Computed values

Calculations on gaseous CoCp2 with PW6B95-D3(BJ)//ωB97X-D3(BJ) yield an energy of the quartet relative to the doublet of 14.9 kJ/mol.
With r²SCAN-D4//PBE0-D3(BJ), we obtain for gaseous Ta(NMe2)2 an energy of the quartet relative to the doublet of 13.7 kJ/mol.
With PW6B95-D3(BJ)//ωB97X-D3(BJ), we obtain for gaseous Ni(CH3N(CH3)CH2C(CH3)O)(dmap) (dmap: 1-dimethylamino-2-propoxide) an energy of the quartet relative to the doublet of 45.8 kJ/mol.
Calculations on gaseous ZrEt with ωB97M(2)//PBE0-D3(BJ) (remark: a ground state's spin is unsure) yield an energy of the quartet relative to the doublet of 12.0 kJ/mol.
Calculations on gaseous Ir(NH2NH)F5 with PBE0-D3(BJ)//ωB97X-D3(BJ) (remark: spin-contaminated; strong spin-orbit coupling is left out) yield an energy of the quartet relative to the doublet of 47.5 kJ/mol.